With a mean-field microkinetic model on RPBE//rev-vdW-DF2 (worse than guessing on published processes), we obtain for Ru-on-Ru(0001) thermal ALD (Ru(η4-C4H6)(PhEt) → CH₃CH₂I → H₂) (doses: 10 Pa for 2 s then 100 Pa for 10 s then 100 Pa for 10 s, with 5 s purges, PhEt: ethylbenzene) (remark: this model missed its lab check; the precursor already loosens a ligand as it lands; the model has no sink for the precursor's carbon, so any that stays limits growth; no growth of Ru, with solid C favoured; that may be false, as this functional puts deposition too far uphill) a net number of Ru atoms deposited per unit area per cycle at 100 °C of 0.00 atoms/nm² and a net number of Ru atoms deposited per unit area per cycle at 200 °C of 0.022 atoms/nm².
With a mean-field microkinetic model on RPBE//rev-vdW-DF2 (worse than guessing on published processes), we obtain for thermal ALD of RuSi on Ru/Si-terminated CsCl-type RuSi(110) from Ru(chd)(CO)3, then SiH4, then H2 (doses: 10 Pa for 2 s then 100 Pa for 10 s then 100 Pa for 10 s, with 5 s purges, chd: 1,3-cyclohexadiene) (remark: this model missed its lab check; growth from the precursor alone may be false; the model has no sink for the precursor's carbon, so any that stays limits growth; no growth of RuSi; that may be false, as this functional puts deposition too far uphill) a net number of Ru atoms deposited per unit area per cycle at 400 °C of 0.00 atoms/nm² and a net number of Si atoms deposited per unit area per cycle at 400 °C of 0.00 atoms/nm².